Calculated properties

Task: estimate the r²SCAN result for the point defect v_S^0 in LaOS (space group Cmce, no. 64) (S-rich growth conditions).
Answer: formation energy 0.8 eV

Task: estimate the r²SCAN result for a neutral Ca vacancy in Ba3CaRu2O9 (space group P-3m1) (Ca-rich).
Answer: formation energy 7.8 eV

Task: estimate the r²SCAN result for the point defect v_Si^0 in Rh3Si4 (space group Pnma, no. 62) (Wyckoff position 4c at (0.45, 0.25, 0.98), Si-rich limit).
Answer: formation energy 0.9 eV

Q: What does r2SCAN+U give for the point defect v_Mo^0 in rutile MoO2 (Mo-rich growth conditions)?
A: The formation energy is 5.0 eV.

Task: estimate the r²SCAN result for the point defect v_S^0 in BaYCuS3 (space group Cmcm, no. 63) (Wyckoff position 4c at (0, 0.93, 0.25), S-rich limit).
Answer: formation energy 4.2 eV

Task: estimate the r²SCAN result for the point defect v_Y^0 in Ba2Y(CO3)2F3 (space group Pbcn, no. 60) (Y-rich growth conditions).
Answer: formation energy 15.0 eV

Task: estimate the r²SCAN result for the point defect v_Th^0 in ThMoB4 (space group Cmmm, no. 65) (Th-rich growth conditions).
Answer: formation energy 4.8 eV

Q: What does r²SCAN give for the point defect v_Cr^0 in SrCrO4 (space group P2_1/c, no. 14) (Cr-rich growth conditions)?
A: The formation energy is 10.5 eV.

Q: What does r²SCAN give for a neutral Y vacancy in YRh3B2 (space group P6/mmm) (Y-rich)?
A: The formation energy is 3.8 eV.

Q: What does r²SCAN give for a neutral Lu vacancy in Lu2WO6 (space group P2/c) (site 4g at 0.3 0.32 0.92, Lu-rich)?
A: The formation energy is 13.1 eV.

Task: estimate the r2SCAN+rVV10 result for the point defect v_In^0 in In2TeS2 (space group I4_1md, no. 109) (In-rich growth conditions).
Answer: formation energy 3.5 eV

Task: estimate the r²SCAN result for the point defect v_Cu^0 in BaCuTeF (space group P4/nmm, no. 129) (Cu-rich growth conditions).
Answer: formation energy -0.1 eV